Compound & Case & Method & Restoring force on P at 88.89 fs [eV/Å] \\
\hline
pristine GaP(110) & recoil ejection of P from the surface, T = 0 K, cell area A = 1.25 nm², E$_{recoil}$ = 8.15 eV, outward and ⊥ surface, P bound to 3 substrate Ga atoms, height −0.01 Å relative to the topmost atom, single trajectory & r²SCAN molecular dynamics & 0.36 \\